Computed values

At the ωB97M-V//ωB97X-D3(BJ) level, gaseous RhBrCl2 (remark: a ground state's spin is unsure) shows a GS spin multiplicity of 1. At the transition-state theory on r2SCAN+rVV10 with PBEsol's prefactor level, a single adatom of Co at a step of type A (square microfacet) on Zr(0001) (remark: this method missed its lab check on barriers; functionals disagree on its spin; the slab's magnetism may be an artefact) shows a jump rate per path parallel to the step at its foot, 25 °C of 0.035 s⁻¹, a jump rate per path parallel to the step at its foot, 100 °C of 24 s⁻¹, a jump rate per path parallel to the step at its foot, 250 °C of 39000 s⁻¹ and a jump rate per path parallel to the step at its foot, 400 °C of 2.4e+06 s⁻¹. According to ωB97M-V/SMD//B3LYP-D4, the second intermediate in the aqueous cleavage of the Ge-Ge bond of Ge(OH)F2-GeH3 (a cluster model of germanium) by OH⁻ (3 further explicit waters, etchant at 1 mol/L, associative path; at this point: with the bond broken and a new group on the center) has an intrinsic atomic orbital partial charge on the central germanium atom of 1.89 e and an IAO charge q(Ge) of the leaving atom of -0.34 e. According to HSE06 on r2SCAN geometries, an In atom (with a share of the trapped electrons; neighbours O at 2.08, 2.10, 2.13 and 2.30 Å; nearest metal In at 2.94 Å; 3.59 Å from the defect) at interstitial H (charge -1; as a hydroxyl; nearest metals Zn at 2.3 Å, Zn at 2.4 Å, In at 2.5 Å, Zn at 2.7 Å and Ga at 2.8 Å) in amorphous multicomponent oxide with In, Ga and Zn cations in a mole ratio of 5:1:3 (remark: such values missed their lab check, which had only other elements; a learned potential made the glass; the structure isn't a minimum in HSE06; it may ionize in a larger cell; metals trap two of the electrons, and in HSE06 such forms are almost never as stable as charge +1; includes a lasting rearrangement of the glass; the sign means little, as η is near 1) has a ¹¹⁵In quadrupole coupling C_Q (eQV_zz/h) of -77 MHz and a quadrupolar asymmetry parameter η_Q of 0.96.